Calculated properties

According to transition-state theory on ωB97M-V//r2SCAN+rVV10, the ligand transfer F* + SiF2Cl2 → Cl* + SiF3Cl, which hands Cl to a top Si atom (originally bonded to 3 O and 1 F) on α-cristobalite SiO2(101) with an F coverage of 4.9 nm⁻² (1.63 nm² slab cell) (remark: r2SCAN+rVV10 missed its lab check on barriers) has a lg(r/s⁻¹) per free surface site at 150 °C, starting from the gas at a pressure of 1 Torr of -19.8, a lg(r/s⁻¹) per free surface site at 250 °C, starting from the gas at a pressure of 1 Torr of -16.0, a lg(r/s⁻¹) per free surface site at 350 °C, starting from the gas at a pressure of 1 Torr of -13.3, a log10 of the rate coefficient in s⁻¹ for crossing the activation barrier from the adsorbed state, 150 °C of -12.2, a log10 of the rate coefficient in s⁻¹ for crossing the activation barrier from the adsorbed state, 250 °C of -7.7 and a log10 of the rate coefficient in s⁻¹ for crossing the activation barrier from the adsorbed state, 350 °C of -4.6.

At the LAK on r2SCAN geometries level, an O atom (bonded to 1 Ga and 2 Zn; 3.43 Å from the defect) at interstitial H (charge -1; as a hydroxyl; nearest metals Ga at 2.4 Å, Zn at 2.4 Å, Zn at 2.5 Å, Zn at 2.6 Å and Zn at 2.7 Å) in amorphous Ga-Zn oxide (Ga:Zn = 1:2) (remark: such values missed their lab check; a learned potential made the glass; metals trap two of the electrons, and in HSE06 such forms are almost never as stable as charge +1; the sign means little, as η is near 1) shows a C_Q(¹⁷O) of -4.10 MHz.

At the DD-r2SCAN level, Y-site Si (SiY) in bixbyite O3Y2 (Y sublattice position coordinated by 6 O atoms, mean separation 2.28 Å, total spin magnetization 1 μB (charge state 0), 0 μB (charge state -1), metastable state of the 0 defect) (remark: it has rearranged away from the named sites; one charge is never the lowest (negative U)) shows a (0/-1) level relative to the valence band maximum of 4.60 eV and a (0/-1) level's depth below the conduction band minimum of 2.21 eV.

At the PBEsol on HSE06 geometries level, Ti-site vanadium in rutile O2Ti (charge -1, spin 1, about D2h symmetry, nucleus: Ti with 6 O at 1.93 to 2.00 Å, 3.57 Å from the atom with the most spin, mean of 4 alike) shows an atomic spin population (Voronoi partitioning) of 0.009 electrons.

According to HSE06, the vacancy-Ti pair (VO–TiHf) in monoclinic HfO2 (4-fold Hf-coordinated O site, mean distance 2.20 Å, total magnetic moment 1 μB for q = -1 and 2 μB for q = -2) has a generalised configuration coordinate offset ΔQ between the -1 and -2 charge states of 1.66 amu^½ Å and a maximum atomic displacement between charge states -1 and -2 of 0.15 Å.

At the binary-encounter-Bethe (BEB) theory on G0W0 levels//ωB97X-D3(BJ) level, gaseous AlCl2(NH3) (name: amminedichloroaluminium) (remark: this method missed its lab check) shows a maximum total EI cross section of 13.7 Å².

At the r2SCAN level, an In atom (bonded to 5 O and 1 H; to 6 O without the defect; 2.33 Å from the defect) at an O vacancy holding one H (charge +1; as H on metal; the missing O was bonded to 4 In; nearest metals In at 2.0 Å, In at 2.3 Å, In at 2.4 Å, In at 2.5 Å and In at 3.3 Å) in amorphous InGaO_x (In/Ga = 2/1) (remark: not checked against measurements; a learned potential made the glass; includes a lasting rearrangement of the glass; without the cell's charged background, about 0.2 eV higher per unit of positive charge; with the core hole its sign may differ) shows an initial-state In 1s core-level binding energy shift relative to the In average in the defect-free film of 0.00 eV and a change in the atom's initial-state In 1s binding energy on introducing the defect of 0.51 eV.

According to PBEsol on HSE06 geometries, Ge-site Hg (HgGe) in rutile GeO2 (space group P4_2/mnm) (charge -1, spin 1/2, about D2h symmetry, nucleus: Ge with 6 O at 1.86 to 1.91 Å, 5.77 Å from the atom with the most spin, mean of 2 alike) has an atomic spin population (Voronoi partitioning) of 0.000 electrons.

According to rev-vdW-DF2//r2SCAN+rVV10, the reaction Zr* + CH3SH(g) → Zr(SCH3)* + H* (on O) at a top Zr atom (originally bonded to 6 O) on m-ZrO2(-111), clean surface (1.33 nm² slab cell) (remark: not checked against measurements) has a ΔE_rxn for the ligand-uptake step of -1.56 eV.

According to LAK on r2SCAN geometries, an O atom (bonded to 4 In; 3.84 Å from the defect) at interstitial H (charge -1; as H on metal; nearest metals In at 1.9 Å, In at 2.0 Å, In at 2.8 Å, In at 3.3 Å and In at 3.6 Å) in amorphous In2O3 (remark: such values missed their lab check; a learned potential made the glass; usually not the lowest form at this charge) has a C_Q(¹⁷O) of 1.58 MHz.

At the RPBE level, a single Pt adatom at an A step (with a square microfacet) of Al(111) (remark: the adatom is metastable, as it's lower once it enters or rearranges the surface) shows a total-energy difference, adatom at the base of the step minus adatom on the terrace of -0.952 eV.

According to r2SCAN+rVV10, an adatom of Si on free-standing monolayer WSi2N4 (remark: not checked against measurements) has a formation energy when neutral (from diamond-structure Si) of 4.01 eV.

At the r2SCAN+rVV10 level, a shorted capacitor of wurtzite AlN (0001) between Al(111) electrodes (8 cation planes thick, fcc Al strained to fit the film, abrupt single-domain model, polarized from bottom to top, with one N vacancy in the layer of cation plane 7 from the bottom, one per 58 Å², neutral cell) (remark: not checked against measurements; an electrode reconstructed) shows a vacancy formation energy E_f (N2 reference at 0 K, no correction) of 5.61 eV, a Bader electron transfer from the defect to the bottom electrode atoms of 0.11 and a ΔN_e (Bader, defect to top electrode's own atoms) of -0.25.

According to r2SCAN, ZnO (P63mc) with Ce on 2.08% of the Zn sites (8.8×10²⁰ cm⁻³) (periodic array of neutral dopants, at the undoped r2SCAN lattice, site symmetry m, no spin-orbit coupling) (remark: the same calculation in HSE06 missed its lab check; another form is close in energy, and other methods may prefer it; the relaxation didn't fully converge) has an optical bandgap increase with E_F raised rigidly in the undoped host bands to give the same electron count of 1.176 eV, a rigid-band conductivity effective mass of the pure host at the same free-electron density of 0.437 m_0 and an unscreened intraband plasma energy ħω_p of the dopant-free host with the Fermi level rigidly shifted to the same electron density of 1.67 eV.

According to HISS, oxygen vacancy (V_O) close to the interface between amorphous HfO2 and amorphous Al2O3 (within a-Al2O3, 3.0 Å beyond interface 1, first shell of 3 Al) (remark: one site in one model; a lower structure may be missing; the same calculation in HSE06 missed its lab check) has a +2/0 trap level above the valence band edge of amorphous HfO2 of 5.05 eV.

At the TASK level, Hf on Zn's site near the interface of amorphous HfO2 on amorphous InGaZn4O7 (1.5 Å into the amorphous InGaZn4O7 from interface 1, at a site bonded to 4 O) (remark: one site in one model; shallow levels aren't counted; includes a wider rearrangement of the stack) shows a charge state stable throughout the band gap of amorphous InGaZn4O7 of 2 e.

At the r2SCAN on HSE06 geometries level, the Na-Pt pair (Na_i–Pt_Si) in diamond cubic Si (charge 0, spin 1/2, about C1 symmetry, nucleus: Si with 4 Si at 2.33 to 2.36 Å, 3.96 Å from the atom with the most spin) (remark: the ground state is unsure) shows an atomic spin population (Voronoi partitioning) of 0.032 electrons.

According to PBEsol on HSE06 geometries, an O vacancy (charge +2; 2.6 Å into the amorphous Al2O3 from the interface; nearest its centre are Al at 1.7 Å, O at 1.8 Å and O at 2.0 Å) in a stack of amorphous Al2O3 on β-Ga2O3(-201) (remark: atoms' shifts narrowly missed their lab check; one small model of the interface; the glass has partly ordered; includes a wider rearrangement of the stack) has an initial-state Al 2p binding energy shift due to the defect, for a single atom 1.7 Å from the defect centre of 1.06 eV, an initial-state O 1s binding energy shift due to the defect, for a single atom 1.8 Å from the defect centre of 0.15 eV, an initial-state O 1s binding energy shift due to the defect, for a single atom 2.0 Å from the defect centre of 1.30 eV, an initial-state Al 2p binding energy shift due to the defect, for a single atom 2.2 Å from the defect centre of 0.62 eV, an initial-state Al 2p binding energy shift due to the defect, for a single atom 2.4 Å from the defect centre of 0.96 eV and an initial-state O 1s binding energy shift due to the defect, for a single atom 2.5 Å from the defect centre of 0.88 eV.

According to ωB97X-D3(BJ), the gas-phase formation of AlH2F and SiH3F from AlHF2 and SiH4 via ligand exchange has a ΔS‡(298 K, 1 bar) relative to separated reactants on the singlet surface of -138.4 J/(mol K) and a ΔZPVE from the separated reactants to the singlet TS of 8.8 kJ/mol.

According to ωB97M-V//ωB97X-D3(BJ), the gas-phase reaction (CH3C5H4)Rh(C6H8) + N2H4 → Rh(NH2NH)(C6H8) + CH3C5H5 (MeCpH: 1-methylcyclopentadiene, chd: 1,3-cyclohexadiene) (remark: this method missed its lab check on transition metals' reaction enthalpies) has a reaction enthalpy ΔH_r (298 K) of 148.8 kJ/mol, a Δ_rG(100 °C, 1 bar) of 140.3 kJ/mol, a Δ_rG(200 °C, 1 bar) of 137.8 kJ/mol, a Δ_rG(300 °C, 1 bar) of 135.2 kJ/mol and a Δ_rG(400 °C, 1 bar) of 132.6 kJ/mol.

At the r2SCAN level, an interfacial As-vacancy–2H complex at the Al2O3/GaAs(001) interface with Ga termination (1.7 Å below interface 1 on the GaAs side, top Al2O3/cation-terminated GaAs(001) interface) (remark: one site in one model; the defect moves or rebonds away from this site; includes a wider rearrangement of the stack; a lower state of another sort isn't counted; not checked against measurements) shows an energy required to remove 2 H as free atoms, with the charge staying at +1 of 5.21 eV, an energy gained on binding 2 isolated hydrogen atoms, Fermi level at the VBM of GaAs of 5.21 eV and an E_bind (positive = bound) referenced to 2 H atoms in vacuum, E_F = (E_VBM + E_CBM)/2 of GaAs of 5.79 eV.

According to LDA, polar orthorhombic (Pca21) HfO2 with La on 6.25% of the cation sites and Nb on 6.25% of the cation sites ((001) film at -2% biaxial strain, one quasi-random Hf28La2Nb2O64 cell, uniform polarization reversal through the tetragonal structure) (remark: the same calculation in r2SCAN+rVV10 missed its lab check; real films switch at far lower fields) has an intrinsic switching field from the maximum slope of the energy path, forward of 12.1 MV/cm and an E_c,int from the path's maximum slope, backward direction of 13.5 MV/cm.

At the r2SCAN level, B migration by the interstitial mechanism in Ta2AlC (space group P63/mmc) (at rest B takes a site of C and pushes that atom out, at the highest saddle for diffusion in three dimensions, B next to 2 C and 1 Ta) shows a net Bader charge of boron of -0.20 e and a boron atomic volume V from Bader partitioning of 7.5 Å^3.

According to r2SCAN, B-site Sc (ScB) in cubic AsB has a closest scandium–arsenic distance, charge state +2 of 2.38 Å, a Sc displacement from the ideal lattice site, charge state +2 of 0.85 Å, a closest scandium–boron distance, charge state +1 of 2.32 Å, a Sc displacement from the ideal lattice site, charge state +1 of 1.68 Å, a closest scandium–arsenic distance, charge state 0 of 2.34 Å and a Sc displacement from the ideal lattice site, charge state 0 of 1.20 Å.